crystal & functional & d(C–H) at the transition state for the bond being cleaved [Å] & imaginary frequency of the transition state (magnitude, rigid slab) [cm⁻¹] & net adsorbate charge at the transition state from Bader analysis [e] & E_ZPE(TS) − E_ZPE(IS) [eV] \\
\hline
the reaction CH3CH2OH* → CH2CH2OH* + H* on Ru(0001) & rev-vdW-DF2 & 1.52 & 966 & -0.13 & -0.15 \\